Calculated properties

transition-state theory on ωB97M-V//r2SCAN+rVV10 gives the reaction O-[C4H12NSi]* + AlMe2(OiPr) → O-AlMe(OiPr)* + [C4H12NSi]Me (AlMe2(OiPr) = isopropoxodimethylaluminium) at a full inhibitor layer of bis(dimethylamino)dimethylsilane (bound by SiMe2(NMe2)2 + H* → SiC4H12N* + C2H7N; 2.1 per nm²), less one molecule per cell, on a-SiO₂ (4.1 OH/nm²) (at a gas pressure of 10 Pa, in a 1.45 nm² simulation cell) (remark: not checked against measurements; one patch of a glass that a learned potential made; the reference layer relaxed to a lower form; the slab has a lower form; with estimated vibrations) a log10 of the net rate per site in s⁻¹, ignoring competing reactions (150 °C) of -13.6, a log10 of the net rate per site in s⁻¹, ignoring competing reactions (250 °C) of -8.9 and a log10 of the net rate per site in s⁻¹, ignoring competing reactions (350 °C) of -7.6.
transition-state theory on ωB97M-V//r2SCAN+rVV10 predicts that the reaction O-H* + HfCl4 → O-HfCl3* + HCl at a full inhibitor layer of (dimethylamino)trimethylsilane (bound by SiMe3(NMe2) + H* → SiC3H9* + C2H7N; 3.0 per nm²) on hydroxylated monoclinic ZrO2(-111), with 4.5 bridging OH per nm² (1.33 nm² cell, gas at 10 Pa) (remark: not checked against measurements; a higher saddle may lie on the way; from a constrained structure, not a true saddle; the separated products may be too high; the true top may be higher; with estimated vibrations) has a log10 of the net rate per site in s⁻¹, ignoring competing reactions (150 °C) of -18.6, a log10 of the net rate per site in s⁻¹, ignoring competing reactions (250 °C) of -14.6 and a log10 of the net rate per site in s⁻¹, ignoring competing reactions (350 °C) of -11.9.
transition-state theory on optB88-vdW//r2SCAN+rVV10 gives the reaction [C2H5O]* + Hf(NEtMe)4 → NEtMe* + [C2H5O]Hf(NEtMe)3 (Hf(NEtMe)4 = tetrakis(ethylmethylamido)hafnium) at a full inhibitor layer of ethanol (bound by EtOH → C2H5O* + ½ H2; 6.7 per nm²) on clean W(110) (at a gas pressure of 10 Pa, in a 1.48 nm² simulation cell) (remark: not checked against measurements; a structure isn't fully relaxed; an inhibitor lifts off the surface, over an unknown barrier; from a constrained structure, not a true saddle; the final products' energy is unknown; with estimated vibrations) a log10 of the net rate per site in s⁻¹, ignoring competing reactions (150 °C) of -54.0, a log10 of the net rate per site in s⁻¹, ignoring competing reactions (250 °C) of -45.1 and a log10 of the net rate per site in s⁻¹, ignoring competing reactions (350 °C) of -39.0.
transition-state theory on rev-vdW-DF2//r2SCAN+rVV10 predicts that the reaction MoOCl4 → MoOCl3* + Cl* on clean Mo(110) (at a gas pressure of 10 Pa, in a 1.12 nm² simulation cell) (remark: this method missed its lab check on sticking probabilities; a lower, reacted state exists; an upper limit; no saddle was found) has a log10 of the net rate per site in s⁻¹, ignoring competing reactions (150 °C) of 4.2, a log10 of the net rate per site in s⁻¹, ignoring competing reactions (250 °C) of 4.2, a log10 of the net rate per site in s⁻¹, ignoring competing reactions (350 °C) of 4.1 and a log10 of the net rate per site in s⁻¹, ignoring competing reactions (450 °C) of 4.1.
transition-state theory on optB88-vdW//r2SCAN+rVV10 predicts that the reaction O-H* + Ti(NMe2)4 → O-Ti(NMe2)3* + HNMe2 (Ti(NMe2)4 = tetrakis(dimethylamido)titanium) on a-TiO₂ (4.1 OH/nm²) (at a gas pressure of 10 Pa, in a 1.46 nm² simulation cell) (remark: r2SCAN+rVV10 missed its lab check on sticking probabilities; an upper limit; no saddle was found; one patch of a glass that a learned potential made) has a log10 of the net rate per site in s⁻¹, ignoring competing reactions (150 °C) of 4.2, a log10 of the net rate per site in s⁻¹, ignoring competing reactions (250 °C) of 4.2, a log10 of the net rate per site in s⁻¹, ignoring competing reactions (350 °C) of 4.1 and a log10 of the net rate per site in s⁻¹, ignoring competing reactions (450 °C) of 4.1.
transition-state theory on rev-vdW-DF2//r2SCAN+rVV10 gives the reaction N-H* + HfCp(NMe2)3 → N-Hf(C5H5)(NMe2)2* + HNMe2 (HfCp(NMe2)3 = (cyclopentadienyl)tris(dimethylamido)hafnium) at a full inhibitor layer of benzenethiol (bound by PhSH + NH2* → C6H5S* + NH3; 3.4 per nm²), less one molecule per cell, on a-Si₃N₄ surface bearing 4.3 NH₂ groups and 4.3 NH groups per nm² (at a gas pressure of 10 Pa, in a 1.16 nm² simulation cell) (remark: not checked against measurements; its edge-sharing tetrahedra may be unusually reactive; one patch of a glass that a learned potential made; the slab has a lower form; with estimated vibrations) a log10 of the net rate per site in s⁻¹, ignoring competing reactions (150 °C) of -19.0, a log10 of the net rate per site in s⁻¹, ignoring competing reactions (250 °C) of -16.4 and a log10 of the net rate per site in s⁻¹, ignoring competing reactions (350 °C) of -14.7.
transition-state theory on r2SCAN+rVV10 predicts that the reaction Ru(dmpd)2 → C14H21Ru* + H* (by C-H scission; Ru(dmpd)2 = bis(2,4-dimethylpentadienyl)ruthenium) at a full inhibitor layer of butanethiol (bound by BuSH → C4H9S* + ½ H2; 5.7 per nm²) on bare Ru(0001) (1.57 nm² cell, gas at 10 Pa) (remark: not checked against measurements; a surface atom is drawn up, over an unknown barrier; from a constrained structure, not a true saddle; the final products' energy is unknown; with estimated vibrations) has a log10 of the net rate per site in s⁻¹, ignoring competing reactions (150 °C) of -68.0, a log10 of the net rate per site in s⁻¹, ignoring competing reactions (250 °C) of -55.6 and a log10 of the net rate per site in s⁻¹, ignoring competing reactions (350 °C) of -47.1.
transition-state theory on ωB97M-V//r2SCAN+rVV10 gives the reaction W(CO)6 → W(CO)5* + CO on a-Al₂O₃ (7.2 OH/nm²) (at a gas pressure of 10 Pa, in a 1.11 nm² simulation cell) (remark: r2SCAN+rVV10 missed its lab check on sticking probabilities; includes a surface proton's move; one patch of a glass that a learned potential made; other bonds change too; the slab has a lower form) a log10 of the net rate per site in s⁻¹, ignoring competing reactions (150 °C) of -8.4, a log10 of the net rate per site in s⁻¹, ignoring competing reactions (250 °C) of -6.9, a log10 of the net rate per site in s⁻¹, ignoring competing reactions (350 °C) of -5.9 and a log10 of the net rate per site in s⁻¹, ignoring competing reactions (450 °C) of -5.1.
transition-state theory on optB88-vdW//r2SCAN+rVV10 gives the reaction [C4H9S]* + RuO4 → [C4H9S]ORuO3* at a full inhibitor layer of butanethiol (bound by BuSH → C4H9S* + ½ H2; 5.6 per nm²) on clean TiN(100) (at a gas pressure of 10 Pa, in a 1.78 nm² simulation cell) (remark: not checked against measurements; from a constrained structure, not a true saddle; other bonds change too; the reference layer relaxed to a lower form; the top may be a constrained point on the way into the layer; with estimated vibrations) a log10 of the net rate per site in s⁻¹, ignoring competing reactions (150 °C) of -7.8, a log10 of the net rate per site in s⁻¹, ignoring competing reactions (250 °C) of -6.2 and a log10 of the net rate per site in s⁻¹, ignoring competing reactions (350 °C) of -5.1.
transition-state theory on rev-vdW-DF2//r2SCAN+rVV10 predicts that the reaction Mo(CO)6 → Mo(CO)5* + CO on AlN(0001), with NH2 on three in four of the top Al atoms and NH3 on the rest (1.00 nm² cell, gas at 10 Pa) (remark: this method missed its lab check on sticking probabilities; the polar slab has an unscreened field) has a log10 of the net rate per site in s⁻¹, ignoring competing reactions (150 °C) of -13.3, a log10 of the net rate per site in s⁻¹, ignoring competing reactions (250 °C) of -10.7, a log10 of the net rate per site in s⁻¹, ignoring competing reactions (350 °C) of -8.9 and a log10 of the net rate per site in s⁻¹, ignoring competing reactions (450 °C) of -7.6.
transition-state theory on optB88-vdW//r2SCAN+rVV10 predicts that the reaction Si-H* + HfCp2Cl2 → Si-Hf(C5H5)Cl2* + CpH (HfCp2Cl2 = dichlorobis(cyclopentadienyl)hafnium) on dimerized Si(100)-(2×1) surface saturated with one H atom per dimer atom (at a gas pressure of 10 Pa, in a 1.18 nm² simulation cell) (remark: r2SCAN+rVV10 missed its lab check on sticking probabilities; with estimated vibrations) has a log10 of the net rate per site in s⁻¹, ignoring competing reactions (150 °C) of -18.3, a log10 of the net rate per site in s⁻¹, ignoring competing reactions (250 °C) of -15.1, a log10 of the net rate per site in s⁻¹, ignoring competing reactions (350 °C) of -12.9 and a log10 of the net rate per site in s⁻¹, ignoring competing reactions (450 °C) of -11.3.
transition-state theory on HSE06-D3(BJ)//r2SCAN+rVV10 gives the reaction Ru(tmm)(CO)3 → C7H5O3Ru* + H* (by C-H scission; Ru(tmm)(CO)3 = tricarbonyl(trimethylenemethane)ruthenium) on Cu2O(100) with 5.6 bridging OH per nm² (a model of copper's native oxide) (1.43 nm² cell, gas at 10 Pa) (remark: r2SCAN+rVV10 missed its lab check on sticking probabilities; a by-product's leaving isn't counted; a lower path may exist; the product can fall back, so it assumes a further step that takes 1 s; with estimated vibrations) a log10 of the net rate per site in s⁻¹, ignoring competing reactions (150 °C) of -10.8, a log10 of the net rate per site in s⁻¹, ignoring competing reactions (250 °C) of -11.0, a log10 of the net rate per site in s⁻¹, ignoring competing reactions (350 °C) of -11.5 and a log10 of the net rate per site in s⁻¹, ignoring competing reactions (450 °C) of -11.8.